| Crystal | Space group | Case | Functional | Result |
|---|---|---|---|---|
| GaMg2MnN4 | Pmn21 | - | r2SCAN | quadrupole coupling size (Mn) 26.9 MHz; highest NQR line (Mn) 8.07 MHz; field gradient Vzz (Ga) 2.12 ×10²¹ V/m²; field gradient's asymmetry (Ga) 0.40; quadrupole coupling size (Ga) 8.76 MHz; highest NQR line (Ga) 4.49 MHz |
| Hf2Si | P63/mmc | - | r2SCAN | unscreened plasma energy of free electrons 2.63 eV; least unscreened plasma energy over polarisations 2.15 eV; lowest plasmon 18.01 eV; sunlight absorbed by an opaque piece 40 %; daylight through a 10 nm film 21 %; width of hyperbolic range 0.00 eV |
| defect stannite CdIn2Te4 | - | - | r²SCAN+rVV10 | electron density of states mass 0.13 m_e; effective density of conduction states at 300 K 1.1e+18 per cm³; distance to the next conduction band 1.24 eV; hole mass 0.48 m_e; hole density of states mass 1.2 m_e; effective density of valence states at 300 K 3.3e+19 per cm³ |
| SrTbAl3O7 | Cmm2 | - | r2SCAN | electrons per atom (filled shells, Tb 5d) 1.1; band centre from the valence band top (filled shells, Tb 5d) -2.20 eV; electrons per atom (filled shells, Al 3p) 0.7; band centre from the valence band top (filled shells, Al 3p) -2.89 eV; electrons per atom (filled shells, O 2p) 5.2; band centre from the valence band top (filled shells, O 2p) -1.83 eV |
| LaMg6Y | R-3m | - | r2SCAN | theoretical band gap 0.00 eV |
| Rb3Np2S7 | Cmmm | - | r²SCAN+rVV10 | plasma frequency 1.28 eV; rms Fermi velocity 3.50 ×10⁵ m/s; resistivity times mean free path 114 ×10⁻¹⁶ Ω m²; lowest plasma frequency 0.06 eV; highest plasma frequency 2.02 eV; resistivity times mean free path along best axis 46.2 ×10⁻¹⁶ Ω m² |
| As3La8SbTe4 | R-3m | - | r²SCAN+rVV10 | plasma frequency 3.08 eV; rms Fermi velocity 5.31 ×10⁵ m/s; resistivity times mean free path 29.2 ×10⁻¹⁶ Ω m²; lowest plasma frequency 2.77 eV; highest plasma frequency 3.23 eV; resistivity times mean free path along best axis 26.9 ×10⁻¹⁶ Ω m² |
| Br2F4IrRb2 | I4/mmm | 193Ir Mössbauer parameters | r2SCAN | isomer shift against Ir metal (Ir) -1.19 mm/s |
| Cu3Ga8Y3 | C2/m | - | r2SCAN | electrons per atom (filled shells, Ga 4p) 2.3; band centre from the Fermi level (filled shells, Ga 4p) -3.48 eV |
| Br12CsHg4Rb3 | R32 | - | r²SCAN+rVV10 | electrons per atom (filled shells, Cs 5p) 6.0; band centre from the valence band top (filled shells, Cs 5p) -6.78 eV; electrons per atom (filled shells, Rb 4p) 6.0; band centre from the valence band top (filled shells, Rb 4p) -9.10 eV; electrons per atom (filled shells, Hg 5d) 10; band centre from the valence band top (filled shells, Hg 5d) -5.58 eV |
| H6MnRb2 | Fm-3m | - | HSE06 | theoretical band gap 4.55 eV |
| AgAlSn | P21/m | - | r2SCAN | shear modulus 20.1 GPa; Young's modulus 54.9 GPa; Poisson ratio 0.36; density 6.92 g/cm³; hydrostatic bulk modulus 67.0 GPa; universal anisotropy index 1.9 |
| LiS2Yb | R-3m | - | r2SCAN | nearest neighbours (Yb–S) 2.69 Å; nearest neighbours (Li–S) 2.71 Å |
| Ce3Cs4Se8Y | R-3m | - | r²SCAN+rVV10 | energy above hull 4 meV/atom; cohesive energy 4.66 eV/atom; density 5.07 g/cm³ |
| Ag3CaSn3 | R-3 | - | r2SCAN | mean Bader charge (Ca) 1.39 e; mean Bader charge (Ag) -0.30 e; mean Bader charge (Sn) -0.16 e |
| Ti6CoIr5 | Cmmm | - | r2SCAN | states at Fermi level with spin-orbit coupling 0.78 per eV per atom; cohesive energy with spin-orbit coupling 6.22 eV/atom |